DFT results

| crystal | system | method | remark | segregation energy from the sixth atomic layer to the top atomic layer, negative if favourable [eV] | E_seg (layer 6 → layer 2), negative if favorable [eV] | segregation energy from the 6th to the 3rd atomic layer, negative if favorable [eV] | energy change on moving the atom from the sixth to the fourth layer [eV] |
|---|---|---|---|---|---|---|---|
| bare AlN(10-10) | neutral P atom on N's site, 1.23 nm² slab cell | ωB97M-V//r2SCAN+rVV10 | r2SCAN+rVV10 missed its lab check | -3.13 | -0.87 | -0.44 | -0.06 |
| clean GaAs(110), strained by +3.0% in its plane | neutral Sb atom on As's site, 1.44 nm² cell | r2SCAN+rVV10 | this method missed its lab check | -0.28 | -0.03 | -0.05 | -0.02 |
| bare GaP(110) | neutral Si atom on P's site, 1.25 nm² slab cell | HSE06-D3(BJ)//r2SCAN+rVV10 | r2SCAN+rVV10 missed its lab check; its electronic state is in doubt | -0.73 | -0.25 | -0.16 | -0.07 |
| bare GaAs(110) with an in-plane strain of +3.0% | neutral C atom on As's site, 1.44 nm² slab cell | r2SCAN+rVV10 | this method missed its lab check | -0.13 | -0.22 | 0.03 | -0.05 |
| bare GaP(110) | neutral Zn atom on Ga's site, 1.25 nm² slab cell | RPBE//r2SCAN+rVV10 | r2SCAN+rVV10 missed its lab check | -0.12 | 0.01 | 0.00 | 0.00 |
| clean GaSb(110) | neutral O atom on Sb's site, 1.58 nm² cell | RPBE//r2SCAN+rVV10 | r2SCAN+rVV10 missed its lab check; includes a rearrangement of the surface; the dopant has lost some of that site's bonds | -1.14 | -0.63 | 0.07 | -0.10 |
| bare InAs(110) | neutral Si atom on As's site, 1.57 nm² slab cell | rev-vdW-DF2//r2SCAN+rVV10 | r2SCAN+rVV10 missed its lab check | 0.23 | 0.01 | 0.03 | -0.01 |
| clean GaAs(110) | neutral Bi atom on As's site, 1.35 nm² cell | RPBE//r2SCAN+rVV10 | r2SCAN+rVV10 missed its lab check | -0.87 | -0.16 | -0.15 | -0.02 |
| bare GaAs(110) with an in-plane strain of −3.0% | neutral Al atom on Ga's site, 1.27 nm² slab cell | RPBE//r2SCAN+rVV10 | r2SCAN+rVV10 missed its lab check | 0.25 | -0.01 | 0.01 | 0.00 |